{"compound": "monoclinic HfO₂", "system": "substitutional W impurity at the Hf site complexed with a substitutional La impurity at the Hf site, defect charge 0, electron spin 1/2, point symmetry ~C1", "method": "r2SCAN on HSE06 geometries", "total spin-up minus spin-down population of the Hf atoms [electrons]": 0.04, "total spin-up minus spin-down population of the La atoms [electrons]": 0.00, "total spin-up minus spin-down population of the O atoms [electrons]": 0.23, "total spin-up minus spin-down population of the W atoms [electrons]": 0.72}